the reaction CH2C(O)CHC(CH)O* + O* → CH2C(O)CHC(C)O* + OH* on Ru(0001) | RPBE//rev-vdW-DF2 (remark: not checked against measurements) | energy of reaction with all species adsorbed separately 0.47 eV